DFT results

trigonal SnSSe [P3m1], sheet, 1-layer slab / LDA (remark: doubtful) / ionization potential (IP) 6.43 eV